Simulation summary

Task: estimate the DFT (LDA) result for Cu3Co (space group Pmmm).
Answer: net magnetization 0.35 μB/atom